Computed values

r2SCAN+rVV10 run on InGa3Sb4 in P-43m, at 300 K finished: cubic anharmonicity of the forces at classical thermal amplitudes as a percentage of the harmonic term = 17, 100 × τ_4ph⁻¹/τ_total⁻¹ for heat-carrying modes = 19, coherence contribution to lattice thermal conductivity in percent = 1